DFT results

a-SiO<sub>2</sub> substrate with 4.1 Si-CH<sub>3</sub> sites per square nanometre, reaction RuO4 → RuO4 (which only trades O with the surface, and is left with no bond to it), 1.45 nm² surface unit cell, gas-phase pressure of 10 Pa | transition-state theory on rev-vdW-DF2//r²SCAN+rVV10 (remark: this method missed its lab check on sticking probabilities; a lower path may exist; a lower, reacted state exists; a product has no bond to the surface, and might desorb; may include the release of crowding strain; one patch of a glass that a learned potential made; other bonds change too; the saddle may be that of another motion; the slab may have a lower form; with estimated vibrations) | log10 of the net turnover frequency in s⁻¹ at 150 °C, neglecting competing reactions -23.7 | log10 of the net turnover frequency in s⁻¹ at 250 °C, neglecting competing reactions -19.2 | log10 of the net turnover frequency in s⁻¹ at 350 °C, neglecting competing reactions -16.0 | log10 of the net turnover frequency in s⁻¹ at 450 °C, neglecting competing reactions -13.7